DFT results

| compound | space group | method | r2SCAN gap without SOC [eV] |
|---|---|---|---|
| Ca1 Cl4 Mg1 | No. 10 | DFT (r2SCAN) | 5.63 |
| Ag1 K2 S4 V1 | No. 70 | DFT (r2SCAN) | 1.54 |
| C₁₃H₁₄N₄O₄ | No. 2 | DFT (r2SCAN) | 1.66 |
| C10H3Br2Cl2IN2 | P1 | DFT (r2SCAN) | 3.31 |
| Au1 Cl2 H1 K4 | No. 10 | DFT (r2SCAN) | 2.97 |
| Ce1 Cl6 Li2 | No. 163 | DFT (r2SCAN) | 1.87 |
| Ba2 Cd1 Cl6 | No. 14 | DFT (r2SCAN) | 4.94 |
| Pb12Ta9O20F29 | I4/m | DFT (r2SCAN) | 3.03 |
| Bi2 In1 Li1 O6 | No. 146 | DFT (r2SCAN) | 1.29 |
| SrLaCuSeS2 | Cmcm | DFT (r2SCAN) | 1.66 |
| Al1 Sb1 Te1 Zn1 | No. 160 | DFT (r2SCAN) | 1.66 |
| C₂₀H₁₄Br₄N₆O₆ | No. 2 | DFT (r2SCAN) | 1.81 |
| Ca1 Cd1 F6 Sr1 | No. 163 | DFT (r2SCAN) | 5.78 |
| F2 La2 S1 Se1 | No. 99 | DFT (r2SCAN) | 1.78 |
| Al1 Ir2 Sb1 Ta2 | No. 122 | DFT (r2SCAN) | 0.81 |
| SrCa3Hf4O12 | Pm | DFT (r2SCAN) | 4.97 |